crystal; space group; system; method; result
AlCoRuHf; F4̄3m; -; WC; density of states within about 0.2 eV of the Fermi level 0.111 states/eV per atom
Ru₂GeAl; P4/mmm; -; GGA-PBEsol; "density of states within about 0.2 eV of the Fermi level 0.491 states/eV per atom; mean Fermi velocity 4.836 10⁵ m/s; shear modulus (Hill average) 99.65 GPa; Young's modulus (Hill average) 261.3 GPa; elastic constant C11 402.1 GPa; elastic constant C12 151.2 GPa"
Sr₃BaSiGe₃; Pmm2; -; vdW-DF-cx; density of states within about 0.2 eV of the Fermi level 0.337 states/eV per atom
Hf2GaC; R3m; -; DFT-LDA; "density of states within about 0.2 eV of the Fermi level 0.285 states/eV per atom; mean Fermi velocity 5.723 10⁵ m/s"
Cu₅MoNbTi; P4/mmm; -; optB88-vdW; density of states within about 0.2 eV of the Fermi level 0.852 states/eV per atom
NiMoHfSi₂; I4̄m2; lattice fixed to that of HfCoNiSi₂; GGA-PBEsol; density of states within about 0.2 eV of the Fermi level 0.679 states/eV per atom
TiTaPd2Si2; Amm2; on the lattice of TiTaNi2Si2; TM; density of states within about 0.2 eV of the Fermi level 0.589 states/eV per atom
TiTe3; P21/m; at 2 GPa; r2SCAN+rVV10; density of states within about 0.2 eV of the Fermi level 0.329 states/eV per atom